Simulation summary

crystal & system & method & remark & result \\
\hline
a Si vacancy with added 3 H near the interface of HfO2 on Si(001) & 3.1 Å into the Si from interface 1, the upper (001) face of Si against HfO2 & r²SCAN & one site in one model; not checked against measurements & passivation energy gain relative to 3 free H atoms (positive = bound), for charge -1 both with and without the added atoms 8.86 eV \\
V_Si-3H complex near the Si₃N₄/Si(001) interface & at a depth of 1.2 Å in the Si from interface 1 & r²SCAN & one site in one model; includes a wider rearrangement of the stack; its rebonding leaves an atom further out short of a bond; a nearby site is lower; a lower state of another sort isn't counted; its depth differs with its charge; not checked against measurements & Eb relative to 3 isolated H atoms (Eb > 0 if bound), EF at the valence band maximum of Si 8.32 eV \\